| formula | space group | case | method | remark | result |
|---|---|---|---|---|---|
| S$_{8}$SnTi$_{2}$Zr | #3 | - | GFN1-xTB (tight binding) | doubtful: it relaxed to a cell whose proportions differ from the given one's by over 8% | atomic volume 17.9 Å³/atom |
| AgAl$_{2}$Cu$_{2}$Ir$_{3}$ | #47 | - | MACE-MPA-0 (machine-learned potential) | - | bulk modulus K 204 GPa |
| AsMn$_{2}$PPt$_{10}$ | #139 | spins ferromagnetic | TPSS | - | electronic DOS in a window of about ±0.4 eV centered on the Fermi energy 0.464 states/eV per atom; spin polarisation near the Fermi level 32.13 %; highest spin moment of any atom 3.922 μ_B |
| As$_{3}$Hf$_{8}$Ni$_{4}$P | #8 | +1.5% biaxial strain in the (001) plane | r2SCAN | - | a-axis length 10.62 Å; unit cell dimension b 7.371 Å; c lattice constant 7.513 Å; ρ$_{calc}$ 11.66 g cm⁻³; average nearest-neighbor distance 2.522 Å; smallest first-neighbour distance of nickel 2.329 Å |
| Pt$_{4}$RuZn | #123 | - | LDA | - | theoretical band gap 0.00 eV |
| Al$_{3}$As$_{2}$CuS$_{2}$ | #115 | - | PET-OMat-S (machine-learned potential) | - | elastic tensor component C$_{44}$ 48.50 GPa; ν$_{H}$ 0.278; speed of sound (longitudinal, polycrystalline) 5.874 km s⁻¹; transverse acoustic velocity v$_{T}$ in polycrystalline form 3.259 km s⁻¹; Debye temperature from elastic wave velocities 391.7 K |
| Cl$_{2}$Rb | #139 | +3% biaxial strain in the (110) plane | PBEsol | - | strain-induced change in total energy 4.444 meV/atom; direction-averaged in-plane stress σ$_{ip}$ (positive for tension) 0.643 GPa |
| HgNa | #51 | at 4 GPa, started as Cmcm | LDA | - | theoretical band gap 0.00 eV |